HSE06 on r2SCAN geometries gives In on Si's site at the Si core of the Frank partial of vacancy type in SiC in P63mc (4H polytype, Burgers vector 1/4[0001], line along ⟨11-20⟩, fault plane (0001), lowest core structure found, one defect per 12.3 Å of line) (remark: the same calculation in r2SCAN missed its lab check in Si; the clean core has a lower form, which was corrected for) a defect–dislocation binding energy at midgap EF, q = 0 at the core and q = -1 in the bulk, positive for attraction of 2.16 eV, a defect–dislocation binding energy for q = 0, positive for attraction of 3.37 eV and a defect–dislocation binding energy for q = -1, positive for attraction of 1.87 eV.